dissociation of adsorbed CO into C and O adatoms on Mo(110) with 6.2 preadsorbed Br atoms per nm², A = 1.12 nm²
functional: harmonic transition-state theory on r2SCAN+rVV10//rev-vdW-DF2
remark: the same calculation in rev-vdW-DF2 missed its lab check on clean surfaces' barriers; the barrier may be too high, as the path starts above the reactants' lowest state
log10 of the forward rate constant in s⁻¹ (200 °C): 1.3
log10 of the forward rate constant in s⁻¹ (300 °C): 3.2
log10 of the forward rate constant in s⁻¹ (400 °C): 4.5
log10 of the backward rate constant in s⁻¹ (300 °C, per site at unit coverages): -10.7

the reaction Hf(N(CH3)2)3(NH)* + H* → Hf(N(CH3)2)2(NH)* + HN(CH3)2* on Hf/N-terminated HfN(100)
functional: harmonic transition-state theory on r2SCAN+rVV10//rev-vdW-DF2
remark: the same calculation in rev-vdW-DF2 missed its lab check on barriers; a much lower path may exist
log10 of the forward rate constant in s⁻¹ (200 °C, per site at unit coverages): -13.5
log10 of the forward rate constant in s⁻¹ (300 °C, per site at unit coverages): -8.9
log10 of the forward rate constant in s⁻¹ (400 °C, per site at unit coverages): -5.6
log10 of the backward rate constant in s⁻¹ (300 °C, per site at unit coverages): 3.1

reaction Ta((CH3)3CN)(N(CH3)2)2N* + H* → Ta((CH3)3CN)(N(CH3)2)N* + HN(CH3)2* on N-terminated ε-TaN(10-11)
functional: harmonic transition-state theory on r2SCAN+rVV10//rev-vdW-DF2
remark: the same calculation in rev-vdW-DF2 missed its lab check on barriers
log10 of the forward rate constant in s⁻¹ (200 °C, per site at unit coverages): -7.6
log10 of the forward rate constant in s⁻¹ (300 °C, per site at unit coverages): -4.2
log10 of the forward rate constant in s⁻¹ (400 °C, per site at unit coverages): -1.8
log10 of the backward rate constant in s⁻¹ (300 °C, per site at unit coverages): -3.7

reaction AlH2(iPr-amd)* → AlH(iPr-amd)* + H* on Co(0001), iPr-amd: N,N'-diisopropylacetamidinate
functional: harmonic transition-state theory on r2SCAN+rVV10//rev-vdW-DF2
remark: the same calculation in rev-vdW-DF2 missed its lab check on barriers; its magnetic state may differ from rev-vdW-DF2's
log10 of the forward rate constant in s⁻¹ (200 °C): 13.0
log10 of the forward rate constant in s⁻¹ (300 °C): 13.1
log10 of the forward rate constant in s⁻¹ (400 °C): 13.0
log10 of the backward rate constant in s⁻¹ (300 °C, per site at unit coverages): 13.1

the reaction CHC(O)O* → CC(O)O* + H* on Rh(100)
functional: harmonic transition-state theory on rev-vdW-DF2
remark: this method missed its lab check on barriers
log10 of the forward rate constant in s⁻¹ (200 °C): 6.9
log10 of the forward rate constant in s⁻¹ (300 °C): 8.1
log10 of the forward rate constant in s⁻¹ (400 °C): 8.9
log10 of the backward rate constant in s⁻¹ (300 °C, per site at unit coverages): 6.8

CH₂CCH* → CH₂CC* + H* step on the (101) face of Al/Cu-terminated θ-CuAl₂
functional: harmonic transition-state theory on r2SCAN+rVV10//rev-vdW-DF2
remark: the same calculation in rev-vdW-DF2 missed its lab check on barriers
log10 of the forward rate constant in s⁻¹ (200 °C): -2.5
log10 of the forward rate constant in s⁻¹ (300 °C): 0.3
log10 of the forward rate constant in s⁻¹ (400 °C): 2.3
log10 of the backward rate constant in s⁻¹ (300 °C, per site at unit coverages): 3.5

MoSi₂(110) surface step MoOBr(a) → MoBr(a) + O(a) (tetragonal phase, Mo/Si-terminated)
functional: harmonic transition-state theory on rev-vdW-DF2
remark: this method missed its lab check on barriers; the saddle has no imaginary mode on a rigid slab
log10 of the forward rate constant in s⁻¹ (200 °C): -0.7
log10 of the forward rate constant in s⁻¹ (300 °C): 1.6
log10 of the forward rate constant in s⁻¹ (400 °C): 3.3
log10 of the backward rate constant in s⁻¹ (300 °C, per site at unit coverages): 8.3

reaction Al(CH3CH(CH2)CH3)3* → Al(CH3CH(CH2)CH3)2* + CH3CH(CH2)CH3* on Al/Sc-terminated Al3Sc(111) precovered with 2.0 (MeCp) per nm², A = 2.03 nm²
functional: harmonic transition-state theory on RPBE//rev-vdW-DF2
remark: the surface itself rearranges; may be too fast, as any rise to the separated fragments isn't counted; the reactant is unbound in this method, so this means little
log10 of the forward rate constant in s⁻¹ (200 °C): 7.7
log10 of the forward rate constant in s⁻¹ (300 °C): 8.4
log10 of the forward rate constant in s⁻¹ (400 °C): 8.9

reaction AlCl₃* → AlCl₂* + Cl* on Al/Ir-terminated IrAl(110) precovered with 7.8 Cl per nm², A = 1.02 nm²
functional: harmonic transition-state theory on optB88-vdW//rev-vdW-DF2
remark: the same calculation in rev-vdW-DF2 missed its lab check on clean surfaces' barriers; an adsorbed state may be short-lived; it may split as it lands; the layer rearranges into a higher form than its reference, and a lower one may exist; only an estimate, as no saddle converged; may be too fast, as any rise to the separated fragments isn't counted; the reactant is unbound in this method, so this means little
log10 of the forward rate constant in s⁻¹ (200 °C): 8.0
log10 of the forward rate constant in s⁻¹ (300 °C): 8.8
log10 of the forward rate constant in s⁻¹ (400 °C): 9.4

the reaction CHCHCCHCO* → CHCHCCH* + CO* on Ir(100)
functional: harmonic transition-state theory on optB88-vdW//rev-vdW-DF2
remark: the same calculation in rev-vdW-DF2 missed its lab check on barriers
log10 of the forward rate constant in s⁻¹ (200 °C): 9.5
log10 of the forward rate constant in s⁻¹ (300 °C): 10.1
log10 of the forward rate constant in s⁻¹ (400 °C): 10.6
log10 of the backward rate constant in s⁻¹ (300 °C, per site at unit coverages): 0.3

CHCCHCC* → CCCHCC* + H* on O-precovered Al/Co-terminated CoAl(110) (4.4 O/nm²), A = 0.91 nm²
functional: harmonic transition-state theory on r2SCAN+rVV10//rev-vdW-DF2
remark: the same calculation in rev-vdW-DF2 missed its lab check on clean surfaces' barriers; the energy of spin polarization is rev-vdW-DF2's; the layer rearranges into a lower form than its reference; counts from the reactant's rearranged layer; the slab's lower magnetic state isn't used
log10 of the forward rate constant in s⁻¹ (200 °C): 7.8
log10 of the forward rate constant in s⁻¹ (300 °C): 8.8
log10 of the forward rate constant in s⁻¹ (400 °C): 9.5

reaction SiH₂Cl₂* → SiH₂Cl* + Cl* on Si-terminated PtSi(011) (axes b < a < c) precovered with 5.1 F per nm², A = 1.58 nm²
functional: harmonic transition-state theory on RPBE//rev-vdW-DF2
remark: the reactant is unbound in this method, so this means little
log10 of the forward rate constant in s⁻¹ (200 °C): -14.7
log10 of the forward rate constant in s⁻¹ (300 °C): -10.1
log10 of the forward rate constant in s⁻¹ (400 °C): -6.9

the reaction AlI3* → AlI2* + I* on Al-terminated Ni2Al3(10-11)
functional: harmonic transition-state theory on optB88-vdW//rev-vdW-DF2
remark: the same calculation in rev-vdW-DF2 missed its lab check on barriers; it probably has a faster way to split
log10 of the forward rate constant in s⁻¹ (200 °C): 10.1
log10 of the forward rate constant in s⁻¹ (300 °C): 10.6
log10 of the forward rate constant in s⁻¹ (400 °C): 10.9
log10 of the backward rate constant in s⁻¹ (300 °C, per site at unit coverages): 9.6
log10 of the reaction probability per collision from the gas (300 °C): 0.0

NbBr₅(ads) → NbBr₄(ads) + Br(ads) on NbSi₂(101̄2) (Si termination, Cl precoverage 7.8 nm⁻²), A = 1.53 nm²
functional: harmonic transition-state theory on RPBE//rev-vdW-DF2
remark: the surface itself rearranges; an adsorbed state may be short-lived; the layer has a lower arrangement that the search missed; the layer rearranges into a higher form than its reference, and a lower one may exist; may be too fast, as any rise to the separated fragments isn't counted; the reactant is unbound in this method, so this means little
log10 of the forward rate constant in s⁻¹ (200 °C): -3.4
log10 of the forward rate constant in s⁻¹ (300 °C): -0.6
log10 of the forward rate constant in s⁻¹ (400 °C): 1.4

the reaction Ti(N(CH3)2)4* → Ti(CH3NCH2)(N(CH3)2)3* + H* on Si/Ti-terminated C54-TiSi2(131) (axes a < b < c)
functional: harmonic transition-state theory on optB88-vdW//rev-vdW-DF2
remark: the same calculation in rev-vdW-DF2 missed its lab check on barriers
log10 of the forward rate constant in s⁻¹ (200 °C): 4.2
log10 of the forward rate constant in s⁻¹ (300 °C): 5.8
log10 of the forward rate constant in s⁻¹ (400 °C): 6.9
log10 of the backward rate constant in s⁻¹ (300 °C, per site at unit coverages): 1.8
log10 of the reaction probability per collision from the gas (300 °C): 0.0

Si₂Cl₆* → SiCl₂SiCl₃* + Cl* on Ni/Si-terminated NiSi(111) with 1.9 acac per nm², 1.54 nm² cell, acac: acetylacetonate
functional: harmonic transition-state theory on optB88-vdW//rev-vdW-DF2
remark: the same calculation in rev-vdW-DF2 missed its lab check on clean surfaces' barriers; may be too fast, as any rise to the separated fragments isn't counted
log10 of the forward rate constant in s⁻¹ (200 °C): 2.8
log10 of the forward rate constant in s⁻¹ (300 °C): 4.4
log10 of the forward rate constant in s⁻¹ (400 °C): 5.5
log10 of the reaction probability per collision from the gas (300 °C, if the layer doesn't block it): -5.4